Within PBE+U, Ni₃Mn₄LiO₁₂ (R-3, No. 148) is found to have an atomic volume of 9.7 Å3/atom.